{"compound": "non-crystalline Si–Ca–O–N (29.3 at.% Si, 13.2 at.% Ca, 28.7 at.% O and 28.7 at.% N)", "method": "r2SCAN+rVV10", "remark": "a learned potential made the glass", "ρ [g/cm^3]": 2.849, "Young's modulus [GPa]": 127, "average cation coordination number": 4.65, "bond length averaged over all bonds [Å]": 2.000, "energy of formation from the elements [eV/atom]": -2.14}
{"compound": "non-crystalline SiAsSe (atomic ratio Si:As:Se = 20:24:56)", "method": "r2SCAN+D3", "remark": "a learned potential made the glass", "calculated E_gap (excl. tail states) [eV]": 1.98}